LiNb3O8 (space group Cm) by optB86b-vdW (remark: doubtful) -> directionally averaged hole effective mass (harmonic mean) 4.150 m_0
Al1 Ba2 In1 O5 (space group Imma) by r2SCAN meta-GGA (remark: doubtful) -> directionally averaged hole effective mass (harmonic mean) 0.710 m_0
Cd1 Mg1 S5 Zn3 (space group R3m) by GGA-PBEsol -> directionally averaged hole effective mass (harmonic mean) 0.497 m_0, arithmetic mean of the Voigt and Reuss shear moduli 24.83 GPa, E_VRH 66.53 GPa, single-crystal elastic constant C11 108.5 GPa, single-crystal elastic constant C12 49.45 GPa
Cd2 Hg2 Mg1 S5 (space group Imm2) by r2SCAN meta-GGA -> directionally averaged hole effective mass (harmonic mean) 0.362 m_0
Mg4 O3 Te5 (space group R3) by r2SCAN meta-GGA -> directionally averaged hole effective mass (harmonic mean) 0.517 m_0
Mg1 S6 Zn5 (space group Pmm2) by GGA-PBEsol -> directionally averaged hole effective mass (harmonic mean) 0.402 m_0, arithmetic mean of the Voigt and Reuss shear moduli 30.59 GPa, E_VRH 80.74 GPa, ν (Hill average) 0.320, polycrystalline P-wave velocity 5.505 km s⁻¹
H2 Se1 Sr2 (space group P-3m1) by r2SCAN meta-GGA -> directionally averaged hole effective mass (harmonic mean) 0.568 m_0
Cs1 Li4 Rb1 Sb2 (space group Pmm2) by HSE06 hybrid DFT -> directionally averaged hole effective mass (harmonic mean) 0.369 m_0
Ga3 Ge2 O14 Sb1 Sr3 (space group P321) by GGA-PBEsol (remark: doubtful) -> directionally averaged hole effective mass (harmonic mean) 4.778 m_0
Ag1 Al1 O4 Si1 (space group I-4) by TASK (remark: doubtful) -> directionally averaged hole effective mass (harmonic mean) 5.313 m_0
Mg2 Pb2 S1 Se3 (space group P3m1) by mTASK -> directionally averaged hole effective mass (harmonic mean) 1.431 m_0
Ag2 Cd1 S4 Si1 (space group Pmn21) by r2SCAN meta-GGA -> directionally averaged hole effective mass (harmonic mean) 0.913 m_0
TiAs2O6H2 (space group P-3) by DFT-LDA -> directionally averaged hole effective mass (harmonic mean) 0.988 m_0
Al1 As5 Ga4 In1 P1 (space group Pmm2) by GGA-PBEsol -> directionally averaged hole effective mass (harmonic mean) 0.110 m_0, arithmetic mean of the Voigt and Reuss shear moduli 40.38 GPa, E_VRH 101.5 GPa, maximum zone-centre phonon frequency ω_max of the modelled cell 356.8 cm⁻¹, enthalpy of mixing ΔH_mix from the Pmm2 end members In2Ga4PAs5 and Al2Ga4PAs5 5.222 meV/atom, ν (Hill average) 0.257
S2 Se1 Sn2 Te1 Zn2 (space group Pm) by DFT-LDA -> directionally averaged hole effective mass (harmonic mean) 0.153 m_0
O8 Sc1 V2 Y1 (space group I-4) by OFR2 (remark: doubtful) -> directionally averaged hole effective mass (harmonic mean) 1.906 m_0
In3 P2 Sb1 (space group I-4m2) by r2SCAN meta-GGA (remark: doubtful: the gap is so narrow that the bands may be inverted) -> directionally averaged hole effective mass (harmonic mean) 0.076 m_0
Ca1 O6 Sc2 Zr1 (space group R-3) by vdW-DF-cx+U+SOC -> directionally averaged hole effective mass (harmonic mean) 2.918 m_0
H2 O2 S1 Se1 Y2 (space group Pm) by GGA-PBEsol (remark: doubtful) -> directionally averaged hole effective mass (harmonic mean) 0.896 m_0
ScIn4GaN6 (space group C2/m) by r2SCAN meta-GGA -> directionally averaged hole effective mass (harmonic mean) 0.641 m_0
Al5 Sb3 Se3 (space group Pmm2) by GGA-PBEsol -> directionally averaged hole effective mass (harmonic mean) 0.264 m_0, arithmetic mean of the Voigt and Reuss shear moduli 18.52 GPa, E_VRH 47.21 GPa, ν (Hill average) 0.274, polycrystalline P-wave velocity 3.873 km s⁻¹
ordered Cs0.75Rb0.25O (space group C2) by DFT-LDA -> directionally averaged hole effective mass (harmonic mean) 4.174 m_0, enthalpy of mixing ΔH_mix from the Cmce end members CsO and RbO -2.826 meV/atom
Ag5 Ba2 Bi1 S1 Se5 (space group Cm) by rev-vdW-DF2 -> directionally averaged hole effective mass (harmonic mean) 0.797 m_0
Au1 Cu1 Na2 Se2 (space group C2/m) by r2SCAN meta-GGA (remark: doubtful) -> directionally averaged hole effective mass (harmonic mean) 0.387 m_0